Calculated properties

sinoite (Si₂N₂O), silicon–oxygen divacancy (Vac_{Si}–Vac_{O}), charge 0, spin 1, about C1 symmetry, nucleus: Si with 1 O at 1.63 Å and 3 N at 1.69 to 1.74 Å, 1.69 Å from the atom with the most spin, the higher in isotropic coupling's size of 2 such by DD-PBE0 on HSE06 geometries (remark: the ground state is unsure) => net spin on the atom (in its Voronoi cell) 0.006 electrons
monoclinic HfO2 (space group P21/c), vacancy of Hf next to a vacancy of O, charge -1, spin 1/2, on the O site with 3 Hf at a mean 2.08 Å, about C1 symmetry, nucleus: Hf with 7 O at 2.05 to 2.23 Å, 2.19 Å from the atom with the most spin by DD-PBE0 on HSE06 geometries (remark: this charge is never the stable one) => net spin on the atom (in its Voronoi cell) -0.011 electrons
diamond-cubic Ge (space group Fd-3m), B on Ge's site next to a vacancy of Ge, at the measured lattice, charge 0, spin 1/2, about Cs symmetry, nucleus: Ge with 4 Ge at 2.45 to 2.46 Å, 6.26 Å from the atom with the most spin, mean of 2 alike by HSE06 (remark: sensitive to the k-mesh) => net spin on the atom (in its Voronoi cell) 0.019 electrons, net s spin on the atom (in its PAW sphere) 0.002 electrons, net p spin on the atom (in its PAW sphere) 0.009 electrons
4H-SiC, F–C complex (Fᵢ–Cᵢ), 4H polytype, charge -2, spin 1/2, about Cs symmetry, nucleus: Si with 5 C at 1.90 to 1.93 Å, 1.93 Å from the atom with the most spin by HSE06 => net spin on the atom (in its Voronoi cell) 0.061 electrons, net s spin on the atom (in its PAW sphere) -0.005 electrons, net p spin on the atom (in its PAW sphere) -0.002 electrons, net d spin on the atom (in its PAW sphere) 0.043 electrons
diamond cubic Si (space group Fd3̄m, cubic), substitutional Cd dopant (Cd_{Si}), charge 0, spin 1, about C3v symmetry, nucleus: Si with 4 Si at 2.31 to 2.36 Å, 2.31 Å from the atom with the most spin, mean of 3 alike by PBEsol on HSE06 geometries (remark: the ground state is unsure) => net spin on the atom (in its Voronoi cell) 0.014 electrons
alpha-quartz SiO2 (space group P3221), Al on Si's site next to interstitial F, charge +1, spin 1/2, about C1 symmetry, nucleus: Si with 4 O at 1.60 to 1.62 Å, 3.63 Å from the atom with the most spin by r²SCAN on HSE06 geometries (remark: a lower, rearranged state exists; HSE06, which gave the structure, may spread the hole too far) => net spin on the atom (in its Voronoi cell) -0.004 electrons
β-Si3N4 (space group P63/m), Mn on Si's site, charge -1, spin 2, about Cs symmetry, nucleus: Si with 4 N at 1.69 to 1.74 Å, 3.04 Å from the atom with the most spin by HSE06 => net spin on the atom (in its Voronoi cell) 0.012 electrons, net s spin on the atom (in its PAW sphere) 0.003 electrons, net p spin on the atom (in its PAW sphere) 0.005 electrons, net d spin on the atom (in its PAW sphere) 0.003 electrons
wurtzite GaN (space group P63mc), Fe on Ga's site next to a vacancy of N, charge 0, spin 2, about Cs symmetry, nucleus: Fe with 3 N at 1.99 to 2.03 Å, part of the defect and with the most spin by PBEsol on HSE06 geometries => net spin on the atom (in its Voronoi cell) 3.435 electrons
zinc-blende GaP (space group F4̄3m, cubic), P vacancy defect (Vac_{P}), charge +2, spin 1/2, about C3v symmetry, nucleus: P with 4 Ga at 2.31 to 2.39 Å, 2.31 Å from the atom with the most spin, mean of 3 alike by r²SCAN on HSE06 geometries (remark: this charge is never the stable one) => net spin on the atom (in its Voronoi cell) 0.016 electrons
HfZrO4 (space group Pc), vacancy of O next to a vacancy of O, polar orthorhombic phase, Hf and Zr in alternate (001) planes, charge -1, spin 1/2, on the O site with 2 Hf and 2 Zr at a mean 2.19 Å and the O site with 2 Hf and 2 Zr at a mean 2.19 Å, about C1 symmetry, nucleus: Zr with 6 O at 2.09 to 2.33 Å, 3.44 Å from the atom with the most spin by r²SCAN on HSE06 geometries (remark: this charge is never the stable one) => net spin on the atom (in its Voronoi cell) 0.060 electrons
monoclinic ZrO₂, vacancy–Cl complex (Vac_{O}–Cl_{O}), charge -2, spin 1/2, on the O site with 4 Zr at a mean 2.21 Å and the O site with 3 Zr at a mean 2.09 Å, about C1 symmetry, nucleus: Zr with 6 O at 2.06 to 2.26 Å, 3.47 Å from the atom with the most spin by r²SCAN on HSE06 geometries => net spin on the atom (in its Voronoi cell) 0.111 electrons
C (space group Fd3̄m, cubic), substitutional F dopant (F_{C}), charge 0, spin 3/2, about C3v symmetry, nucleus: C with 4 C at 1.54 to 1.55 Å, 2.53 Å from the atom with the most spin, mean of 3 alike by r²SCAN on HSE06 geometries (remark: a state with opposed spins is lower; not HSE06's ground state) => net spin on the atom (in its Voronoi cell) 0.019 electrons